{"compound": "Pt-Sn compound Pt3Sn2", "space_group": "Cmcm, No. 63", "system": "Cd-on-Sn substitution (7-fold site), 1 out of 12", "method": "rev-vdW-DF2", "density of states within about 0.4 eV of the Fermi level [states/eV per atom]": 0.405}